DFT results

HfZrTc<sub>2</sub> in Fm-3m, cubic by r2SCAN+rVV10 => energy of formation -0.45 eV per atom
N2O4 in Im-3 by r2SCAN+rVV10 => energy of formation -0.19 eV per atom
Gd<sub>3</sub>Co<sub>2</sub>Ge<sub>7</sub> in Cmmm, orthorhombic by DFT (r2SCAN) => energy of formation -0.56 eV per atom
K<sub>2</sub>CoO<sub>2</sub> in P2<sub>1</sub>/c, monoclinic by r2SCAN+U => energy of formation -1.36 eV per atom
Pb<sub>2</sub>Mn<sub>3</sub>O<sub>8</sub> in C2/m, monoclinic by r2SCAN+rVV10 => energy of formation -1.86 eV per atom
Pd<sub>2</sub>AuSn<sub>2</sub> in P3m1, trigonal by DFT (LDA) => energy of formation -0.41 eV per atom
alpha-ZnP2O6 in C2/c by DFT (r2SCAN) => energy of formation -2.22 eV per atom [experimental value: ZnP2O6 (phase not stated): formation enthalpy = -497.9 kcal/mol, or -2.399 eV/atom (single crystal, 298.15 K)]
Li<sub>2</sub>Ni<sub>3</sub>Si<sub>3</sub>O<sub>10</sub> in C2/c, monoclinic by r2SCAN+U => energy of formation -2.36 eV per atom
Ag<sub>2</sub>GeO<sub>3</sub> in P2<sub>1</sub>2<sub>1</sub>2<sub>1</sub>, orthorhombic by DFT (r2SCAN) => energy of formation -0.97 eV per atom
Ta2Ge in Pnma by DFT (r2SCAN) => energy of formation -0.38 eV per atom
TiSi<sub>2</sub>O<sub>6</sub> in C2, monoclinic by DFT (r2SCAN) => energy of formation -3.07 eV per atom
Zr<sub>4</sub>Ga<sub>3</sub>Ge in Pmm2, orthorhombic by DFT (r2SCAN) => energy of formation -0.79 eV per atom